{"formula": "Sc2Ni2Cu intermetallic", "sg": "Immm, #71", "xc": "r2SCAN+rVV10", "E_f [eV per atom]": -0.40}
{"formula": "calcium molybdenum oxide (Ca3Mo2O9)", "sg": "C2/c, #15", "xc": "HSE06", "E_f [eV per atom]": -2.52}
{"formula": "La2In3Sn3", "sg": "P4mm", "xc": "r2SCAN", "E_f [eV per atom]": -0.60}
{"formula": "In2Se2S", "sg": "P61, #169", "xc": "HSE06", "E_f [eV per atom]": -0.66}
{"formula": "Sm3Ir3Zn intermetallic", "sg": "Cmcm, #63", "xc": "r2SCAN", "E_f [eV per atom]": -0.79}
{"formula": "YPd5Al2 intermetallic", "sg": "I4/mmm, #139", "xc": "r2SCAN", "E_f [eV per atom]": -0.95}
{"formula": "HfTaPt6", "sg": "P63/mmc", "xc": "r2SCAN", "E_f [eV per atom]": -0.93}
{"formula": "copper zinc oxide (Cu2ZnO4)", "sg": "I41/amd, #141", "xc": "r2SCAN+U", "E_f [eV per atom]": -0.88}
{"formula": "α-Rh2As", "xc": "PBEsol", "E_f [eV per atom]": -0.46}
{"formula": "AgIn3Sb2Te2", "sg": "P-4m2, #115", "xc": "HSEsol", "E_f [eV per atom]": -0.28}
{"formula": "ilmenite-type CuVO3", "sg": "R-3, #148", "xc": "r2SCANh", "E_f [eV per atom]": -1.90}
{"formula": "dysprosium yttrium oxide (DyYO3)", "sg": "C2, #5", "xc": "r2SCAN", "E_f [eV per atom]": -3.89}
{"formula": "BaLa2O4", "sg": "Pnma", "xc": "r2SCAN+rVV10", "E_f [eV per atom]": -3.49}
{"formula": "NaCaTiTaO6", "sg": "Pc, #7", "xc": "r2SCANh", "E_f [eV per atom]": -3.18}
{"formula": "Ca2RhCu3 intermetallic", "sg": "R-3m, #166", "xc": "r2SCAN", "E_f [eV per atom]": -0.26}
{"formula": "Ba2ZnUO6", "sg": "Fm-3m", "xc": "r2SCAN+U", "E_f [eV per atom]": -3.02}
{"formula": "ZnP2", "sg": "P63/mmc", "experiment": "ZnP2 (phase not stated): formation enthalpy -24.3 kcal/mol (298 K)", "xc": "optB86b-vdW", "E_f [eV per atom]": 0.09}
{"formula": "CaNiSn3 intermetallic", "sg": "I4mm, #107", "xc": "r2SCAN", "E_f [eV per atom]": -0.36}
{"formula": "strontium orthostannate", "sg": "Cmce, #64", "xc": "HSE06", "E_f [eV per atom]": -2.43}
{"formula": "Nb2Fe3Ir", "sg": "P63/mmc", "xc": "r2SCAN", "E_f [eV per atom]": -0.21}
{"formula": "Sc6SbSe4", "sg": "Cmcm, #63", "xc": "r2SCAN+rVV10", "E_f [eV per atom]": -1.56}
{"formula": "Sc2In3Al intermetallic", "sg": "Cmmm, #65", "xc": "r2SCAN", "E_f [eV per atom]": -0.44}
{"formula": "LaNiO2(O2)", "sg": "P-1, #2", "xc": "r2SCAN+U", "E_f [eV per atom]": -1.90}
{"formula": "Na2LiAu4 intermetallic", "sg": "R-3m, #166", "xc": "r2SCAN", "E_f [eV per atom]": -0.34}